Simulation summary

AgCaCu [P-6m2] by r2SCAN meta-GGA → real part of the dielectric function at 633 nm -8.5, Im(ε) at 633 nm 9.5